Crystal	Method	Remark	0 K thermochemical threshold energy [eV]
gas-phase ion-pair dissociation e⁻ + SiFClBrI → SiFClI⁺ + Br⁻ + e⁻	B2GP-PLYP-D3(BJ)//ωB97X-D3(BJ)	not checked against measurements	8.41
the gas-phase dissociative electron attachment e⁻ + In(SiH3) → In⁻ + SiH3	r2SCAN-D4//ωB97X-D3(BJ)	not checked against measurements; an atom's spin-orbit lowering may be too small	1.47